Within DFT (PBEsol), FeNiB2 in Amm2, No. 38 is found to have a cell parameter a of 2.991 Å, a lattice parameter b of 2.855 Å and a c-axis lattice parameter of 7.272 Å. ordered Ga0.75Al0.25As in Cm, No. 8 was studied in DFT (PBE), where its cell parameter a equals 15.11 Å, its lattice parameter b equals 4.065 Å and its c-axis lattice parameter equals 7.028 Å. Within r2SCAN meta-GGA, a sheet of GeAsSe is found to have a cell parameter a of 5.068 Å, a lattice parameter b of 10.25 Å and a thickness excluding van der Waals radii of 3.380 Å. Within DFT (PBEsol), Cl substituting for O (Cl(O)) (site 6 of 6) in CaZnO2 in P3m1, No. 156 (dopant: Cl, 16.7%) is found to have a cell parameter a of 3.578 Å, a c-axis lattice parameter of 17.68 Å, an average nearest-neighbor distance at the 4-coordinate dopant site of 2.559 Å and a volumetric strain based on volume per atom of 13.54 %. Cr3Te in Fm-3m, No. 225 was studied in DFT-LDA, where its cell parameter a equals 5.909 Å, its volumetric mass density equals 9.129 g/cm³, its mean distance to the closest neighbouring atom equals 2.559 Å and its shortest nearest-neighbor distance equals 2.559 Å. Pb substituting for Ga (Pb(Ga)) (site 1 of 2) in epsilon-GaTe (on 1 of 16 sublattice sites) was studied in PBE+D3(BJ), where its cell parameter a equals 4.110 Å, its c-axis lattice parameter equals 16.62 Å, its average nearest-neighbor distance at the 4-coordinate dopant site equals 2.900 Å and its volumetric strain based on volume per atom equals 2.008 %. Within r2SCAN+D3(BJ), Se substituting for I (Se(I)) in AgO4I in I-42m, No. 121 (on 1 of 4 sublattice sites) is found to have a cell parameter a of 5.059 Å and a volumetric strain based on volume per atom of -3.945 %. Zn substituting for Al (Zn(Al)) in B20 PtAl (on 1 of 16 sublattice sites) was studied in DFT (PBEsol), where its cell parameter a equals 4.864 Å, its average nearest-neighbor distance at the 7-coordinate dopant site equals 2.637 Å and its volumetric strain based on volume per atom equals -0.004 %.